First-principles data

r2SCAN run on low-density a-InGaZnO4 model with ρ = 5.53 g·cm⁻³, O atom (bonded to 1 In, 1 Ga and 2 Zn; 3.05 Å from the defect) at interstitial H (charge -1; as H on metal; nearest metals Zn at 1.7 Å, In at 1.9 Å, Zn at 2.9 Å, In at 2.9 Å and In at 3.4 Å) (remark: not checked against measurements; a learned potential made the glass; usually not the lowest form at this charge; without the cell's charged background, about 0.2 eV higher per unit of positive charge; with the core hole its sign may differ) finished: initial-state O 1s core-level binding energy shift relative to the O average in the defect-free film = -0.01 eV, defect-induced initial-state shift in the O 1s binding energy of the same atom = 0.07 eV